Calculated properties

amorphous SiO2 with a surface OH density of 4.1 nm⁻², reaction O-H* + SiMe3(NHSiMe3) → O-SiMe2(NHSiMe3)* + CH4 (first ligand exchange), 1.45 nm² supercell | transition-state theory on HSE06-D3(BJ)//r2SCAN+rVV10 with a ωB97M-V cluster correction (remark: r2SCAN+rVV10 missed its lab check on barriers; one patch of a glass that a learned potential made) | lg(k/s⁻¹) for passage over the barrier from the adsorbed state at 100 °C: -7.7 | lg(k/s⁻¹) for passage over the barrier from the adsorbed state at 200 °C: -3.2 | lg(k/s⁻¹) for passage over the barrier from the adsorbed state at 300 °C: -0.2 | lg(k/s⁻¹) for passage over the barrier from the adsorbed state at 400 °C: 1.9
H-passivated Si(001)-(2×1) with −3.0% biaxial in-plane strain, reaction Ge2H6(g) + H* → GeH3* + GeH4(g) (exchange with a surface group; the two bonds swap partners) at a surface Si atom, 2.22 nm² surface cell | transition-state theory on ωB97M-V//r2SCAN+rVV10 (remark: not checked against measurements; a lower path may exist) | common logarithm of the rate constant in s⁻¹ for the adsorbed reactant to cross the barrier at 800 °C: -1.1 | common logarithm of the rate constant in s⁻¹ for the adsorbed reactant to cross the barrier at 1000 °C: 1.2
Si(110) surface with all other surface sites capped by H, reaction SiH2Cl2(g) → SiH2Cl* + Cl* (dissociative adsorption; SiH2Cl goes to the Ge atom and Cl to the Si atom) at two bonded surface atoms (bare Si and bare Ge), 1.25 nm² surface cell | transition-state theory on HSE06-D3(BJ)//r2SCAN+rVV10 with a ωB97M-V cluster correction (remark: r2SCAN+rVV10 missed its lab check on barriers) | common logarithm of the rate constant in s⁻¹ for the adsorbed reactant to cross the barrier at 800 °C: 10.4 | common logarithm of the rate constant in s⁻¹ for the adsorbed reactant to cross the barrier at 1000 °C: 10.6